Computed values

Within DFT-PBEsol, ordered PbS₀.₅Se₀.₅ (space group P2/m, #10) is found to have a Voigt–Reuss–Hill shear modulus of 31.40 GPa, a modulus of elasticity (Hill average) of 79.54 GPa, a ν (Hill average) of 0.266, a longitudinal sound speed in the polycrystalline material of 3.496 km s⁻¹, an isotropic aggregate V_S of 1.972 km s⁻¹ and a Debye temperature from elastic constants of 217.7 K.

Within SevenNet-l3i5 (machine-learned potential), BaCrSb2 (space group I4/mmm) (remark: doubtful: it relaxed to a cell whose proportions differ from the given one's by over 8%) is found to have a Voigt–Reuss–Hill shear modulus of 15.52 GPa, a modulus of elasticity (Hill average) of 40.36 GPa, a ν (Hill average) of 0.300, a longitudinal sound speed in the polycrystalline material of 3.052 km s⁻¹, an isotropic aggregate V_S of 1.630 km s⁻¹ and a Debye temperature from elastic constants of 173.0 K.

Within MEAM (force field), Ni₄Co₃Fe₃ (space group P4mm, #99) is found to have a Voigt–Reuss–Hill shear modulus of 77.71 GPa, a modulus of elasticity (Hill average) of 205.1 GPa, an elastic stiffness constant C11 of 337.9 GPa, an elastic stiffness constant C12 of 90.65 GPa, an elastic stiffness constant C13 of 137.0 GPa and an elastic stiffness constant C33 of 303.8 GPa.

GaYN2 (space group P3m1) was studied in PET-OMAD-S (machine-learned potential), where its Voigt–Reuss–Hill shear modulus equals 23.67 GPa, its modulus of elasticity (Hill average) equals 66.87 GPa, its elastic stiffness constant C11 equals 182.5 GPa, its elastic stiffness constant C12 equals 90.09 GPa, its elastic stiffness constant C13 equals 101.5 GPa and its elastic stiffness constant C33 equals 197.1 GPa.

Within MACE-MPA-0 (machine-learned potential), ordered HgS₀.₅Se₀.₅ (space group P3m1, #156) is found to have a Voigt–Reuss–Hill shear modulus of 12.89 GPa, a modulus of elasticity (Hill average) of 35.13 GPa, an elastic stiffness constant C11 of 59.32 GPa, an elastic stiffness constant C12 of 35.82 GPa, an elastic stiffness constant C13 of 29.55 GPa and an elastic stiffness constant C33 of 75.39 GPa.

Zn₆S₂Se₃Te (space group Cm, #8) was studied in PET-OMat-S (machine-learned potential), where its Voigt–Reuss–Hill shear modulus equals 27.25 GPa and its modulus of elasticity (Hill average) equals 70.43 GPa.

zinc-blende Si₀.₅Ge₀.₅ (space group F4̄3m, #216) was studied in Tersoff (force field), where its Voigt–Reuss–Hill shear modulus equals 56.96 GPa, its modulus of elasticity (Hill average) equals 140.1 GPa and its energy relative to the P3m1 phase equals -1.25 meV/atom.

AuPt₇ (space group Fm3̄m, #225) was studied in PET-OMat-S (machine-learned potential), where its Voigt–Reuss–Hill shear modulus equals 44.35 GPa, its modulus of elasticity (Hill average) equals 125.1 GPa, its elastic stiffness constant C11 equals 265.4 GPa, its elastic stiffness constant C12 equals 218.6 GPa, its elastic stiffness constant C44 equals 67.96 GPa and its ν (Hill average) equals 0.411.

Ga4PAs2Sb (space group Cm) was studied in PET-OMAD-S (machine-learned potential), where its Voigt–Reuss–Hill shear modulus equals 35.82 GPa, its modulus of elasticity (Hill average) equals 90.07 GPa, its ν (Hill average) equals 0.257, its Vickers hardness predicted by an empirical model equals 5.409 GPa, its longitudinal sound speed in the polycrystalline material equals 4.605 km s⁻¹ and its isotropic aggregate V_S equals 2.633 km s⁻¹.

PbSrTi2O6 (space group Fm-3m) (on the lattice of BaSrTi2O6) was studied in SevenNet-0 (machine-learned potential), where its Voigt–Reuss–Hill shear modulus equals 86.42 GPa, its modulus of elasticity (Hill average) equals 217.9 GPa, its elastic stiffness constant C11 equals 259.6 GPa, its elastic stiffness constant C12 equals 97.54 GPa, its elastic stiffness constant C44 equals 90.24 GPa and its ν (Hill average) equals 0.260.

Within PET-OMAD-S (machine-learned potential), wurtzite magnesium monosulfide is found to have a Voigt–Reuss–Hill shear modulus of 15.78 GPa, a modulus of elasticity (Hill average) of 43.24 GPa, an elastic stiffness constant C11 of 78.79 GPa, an elastic stiffness constant C12 of 47.64 GPa, an elastic stiffness constant C13 of 44.48 GPa and an elastic stiffness constant C33 of 70.21 GPa.

Within PET-OMat-S+D3(BJ) (machine-learned potential), Li₃NbO₄ (trilithium niobate) (space group Pnma, #62) is found to have a Voigt–Reuss–Hill shear modulus of 25.52 GPa, a modulus of elasticity (Hill average) of 66.65 GPa, a ν (Hill average) of 0.306, a longitudinal sound speed in the polycrystalline material of 5.322 km s⁻¹, an isotropic aggregate V_S of 2.816 km s⁻¹ and a Debye temperature from elastic constants of 415.6 K.